Formula, Space group, Case, Theory, avg. NN distance rNN [Å], Separation of the film's two opposite outermost atomic planes [Å], Minimum nearest-neighbour distance [Å]
BaNa₂S₂, "P3̄m1, no. 164", "(112̄0) slab, 11.4 Å thick film", r2SCAN, 2.827, 9.007, 2.706